Simulation summary

When a two-dimensional crystal of Cu2 O1 S1 is calculated with PBEsol (remark: doubtful: the cell and its end members may not have kept one structure), the mixing energy relative to isostructural CuO and CuS sheets is 176.5 meV atom⁻¹.